| compound | space group | functional | result |
|---|---|---|---|
| C8H16Cl2O4Pu | P-1 | r2SCAN+rVV10 | volume 10.3 Å³ per atom |
| rhombohedral germanium telluride | - | r2SCAN+rVV10 | electron mass (in the ab plane) 0.32 m_e; electron mass (along c) 0.089 m_e |
| AgScSnSe3 | #63 | r2SCAN | mean electron effective mass 0.62 electron masses |
| Ni12Al3Ge | P4/mmm | r2SCAN | field gradient Vzz (Ge) 0.84 ×10²¹ V/m²; field gradient's asymmetry (Ge) 0.00; quadrupole coupling size (Ge) 4.00 MHz; highest NQR line (Ge) 0.667 MHz |